PBEsol run on Ni2FeMn (Pmmm), (110) face, 8.0 Å thick film (remark: not the ground state) finished: net moment = 1.8 μB per atom
PBEsol run on lutetium nickel borocarbide (I4/mmm), (100) face, 3.4 Å thick film finished: work function = 4.6 eV
r2SCAN run on VLiO2 (R-3m), (11-20) face, 5.5 Å thick film (remark: doubtful: it includes the strain energy of another functional's geometry) finished: surface energy = 1.3 J/m²
PBE run on zinc-blende boron nitride, (110) face, 16.7 Å thick film finished: mean distance to the nearest neighbour = 1.545 Å, distance between the film's outermost nuclei = 15.38 Å, shortest distance between two atoms = 1.459 Å